DFT results

At the r²SCAN level, La<sub>2</sub>Ni<sub>3</sub>Si (P6<sub>3</sub>/mmc) shows a minimum nickel–silicon bond distance d<sub>min</sub> of 2.50 Å and a minimum lanthanum–nickel bond distance d<sub>min</sub> of 2.97 Å.